Calculated properties

a-Hf10.4Zr10.4Al7Ta5.7O66.4
functional: r2SCAN+rVV10
remark: a learned potential made the glass
mass density (ρ): 6.975 g/cc
modulus of elasticity: 132 GPa
average cation coordination number: 6.03
average bond length: 2.051 Å
energy of formation from the elements: -3.47 eV per atom

a-Ga15.4In15.4Si7.7O61.5
functional: r2SCAN meta-GGA
remark: a learned potential made the glass
static k value: 12.1

a-GeSiTe (atomic ratio Ge:Si:Te = 38:27:35)
functional: r2SCAN+rVV10
remark: a learned potential made the glass
mass density (ρ): 4.698 g/cc
modulus of elasticity: 42.7 GPa
mean coordination number (MCN): 3.29
average bond length: 2.518 Å
energy of formation from the elements: 0.108 eV per atom

a-Zn22.9Ga11.9W6.1O59.1
functional: r2SCAN+rVV10
remark: a learned potential made the glass
mass density (ρ): 5.813 g/cc
modulus of elasticity: 83.9 GPa
average cation coordination number: 4.45
average bond length: 1.932 Å
energy of formation from the elements: -1.86 eV per atom

a-Ta21.1Bi10.4O68.5
functional: r2SCAN+rVV10
remark: a learned potential made the glass
mass density (ρ): 7.785 g/cc
modulus of elasticity: 69.0 GPa
average cation coordination number: 5.69
average bond length: 2.089 Å
energy of formation from the elements: -2.60 eV per atom

a-Te₀.₈Si₀.₁₄Sb₀.₀₆
functional: r2SCAN meta-GGA
remark: a learned potential made the glass
static k value: 24.7

a-AgGeTe (atomic ratio Ag:Ge:Te = 7:18:75)
functional: r2SCAN+rVV10
remark: a learned potential made the glass
mass density (ρ): 5.890 g/cc
modulus of elasticity: 23.5 GPa
mean coordination number (MCN): 2.94
average bond length: 2.799 Å
energy of formation from the elements: 0.0731 eV per atom

a-Zn27In15.7Sn2.2O55.1
functional: r2SCAN meta-GGA
remark: a learned potential made the glass
static k value: 13.6

a-B27.2Ca16O56.8
functional: r2SCAN with HSE06's shift
remark: a learned potential made the glass
calculated Tauc gap: 6.87 eV
index of refraction at 633 nm: 1.627

a-Si₀.₆₈Ca₀.₃₂O₁.₆₈
functional: r2SCAN meta-GGA
remark: a learned potential made the glass
static k value: 6.50

a-GeSiTeSe (atomic ratio Ge:Si:Te:Se = 29:10:9.2:51.9)
functional: HSE06 hybrid DFT
remark: a learned potential made the glass
calculated E_g excluding tail states: 1.95 eV

amorphous Hf31Zr29La21Nb19 oxide
functional: r2SCAN+rVV10
remark: a learned potential made the glass
mass density (ρ): 6.583 g/cc
modulus of elasticity: 110 GPa
average cation coordination number: 6.30
average bond length: 2.178 Å
energy of formation from the elements: -3.55 eV per atom

a-Ge11.1Zn10.7Sn8.9Si6.3O63.1
functional: r2SCAN meta-GGA
remark: a learned potential made the glass
static k value: 9.73

a-GeTeSe (atomic ratio Ge:Te:Se = 20:36:44)
functional: r2SCAN+rVV10
remark: a learned potential made the glass
mass density (ρ): 4.789 g/cc
modulus of elasticity: 16.1 GPa
mean coordination number (MCN): 2.43
average bond length: 2.511 Å
energy of formation from the elements: -0.0689 eV per atom

amorphous gallium(III) oxide
functional: r2SCAN meta-GGA
remark: a learned potential made the glass
static k value: 11.3

a-GaGeSbSe (atomic ratio Ga:Ge:Sb:Se = 8:22:16:54)
functional: r2SCAN+rVV10
remark: a learned potential made the glass
mass density (ρ): 4.884 g/cc
modulus of elasticity: 25.9 GPa
mean coordination number (MCN): 2.85
average bond length: 2.518 Å
energy of formation from the elements: -0.229 eV per atom

amorphous Y83Si17 oxide
functional: r2SCAN with HSE06's shift
remark: a learned potential made the glass
calculated Tauc gap: 5.45 eV
index of refraction at 633 nm: 1.910

a-Si–Ca–Al–O–N (20.6 at.% Si, 12.2 at.% Ca, 9.3 at.% Al, 38.8 at.% O and 19.1 at.% N)
functional: r2SCAN meta-GGA
remark: a learned potential made the glass
static k value: 9.53

amorphous Si60Al21Zr10B9 oxynitride with 16% N
functional: r2SCAN+rVV10
remark: a learned potential made the glass
mass density (ρ): 2.788 g/cc
modulus of elasticity: 100 GPa
average cation coordination number: 4.09
average bond length: 1.726 Å
energy of formation from the elements: -2.67 eV per atom

a-Si23Al9Li5.6O62.3
functional: r2SCAN+rVV10
remark: a learned potential made the glass
mass density (ρ): 2.394 g/cc
modulus of elasticity: 72.8 GPa
average cation coordination number: 4.00
average bond length: 1.722 Å
energy of formation from the elements: -2.96 eV per atom

CoZr metallic glass (atomic ratio Co:Zr = 84:16)
functional: r2SCAN meta-GGA
remark: a learned potential made the glass
mass density (ρ): 8.427 g/cc
mean coordination number (MCN): 12.5
average bond length: 2.615 Å
energy of formation from the elements: -0.0188 eV per atom

a-Ti15.7Hf10Zr7.7O66.7
functional: r2SCAN meta-GGA
remark: a learned potential made the glass
static k value: 25.2

amorphous Si87B13 oxide
functional: r2SCAN meta-GGA
remark: a learned potential made the glass
static k value: 3.68

a-Hf–Sr–O–N (28.8 at.% Hf, 11.2 at.% Sr, 42.6 at.% O and 17.4 at.% N)
functional: r2SCAN+rVV10
remark: a learned potential made the glass
mass density (ρ): 8.043 g/cc
modulus of elasticity: 107 GPa
average cation coordination number: 5.97
average bond length: 2.261 Å
energy of formation from the elements: -3.01 eV per atom

a-Al25Ti7.3La6.2O61.5
functional: r2SCAN with HSE06's shift
remark: a learned potential made the glass
calculated Tauc gap: 4.69 eV
index of refraction at 633 nm: 1.857

a-Zr18.2Si10.3Al5.8O65.7
functional: r2SCAN meta-GGA
remark: a learned potential made the glass
static k value: 13.9

a-Nb12.2Hf10.3Zr8.8O68.7
functional: r2SCAN meta-GGA
remark: a learned potential made the glass
static k value: 20.9

a-Hf13.5La12.8Zr9.2O64.5
functional: r2SCAN meta-GGA
remark: a learned potential made the glass
static k value: 21.3

amorphous B52Si22Al18La8 oxide
functional: r2SCAN meta-GGA
remark: a learned potential made the glass
static k value: 5.35

a-Si–Y–O–N (31.9 at.% Si, 9.5 at.% Y, 19.3 at.% O and 39.2 at.% N)
functional: r2SCAN+rVV10
remark: a learned potential made the glass
mass density (ρ): 3.523 g/cc
modulus of elasticity: 161 GPa
average cation coordination number: 4.51
average bond length: 1.924 Å
energy of formation from the elements: -1.86 eV per atom

amorphous Fe74Co13Nb13
functional: r2SCAN meta-GGA
remark: a learned potential made the glass
mass density (ρ): 8.025 g/cc
mean coordination number (MCN): 12.8
average bond length: 2.639 Å
energy of formation from the elements: 0.105 eV per atom

a-Hf–Si–O–N (23.4 at.% Hf, 13.1 at.% Si, 44.4 at.% O and 19 at.% N)
functional: r2SCAN with HSE06's shift
remark: a learned potential made the glass
calculated Tauc gap: 4.02 eV
index of refraction at 633 nm: 2.093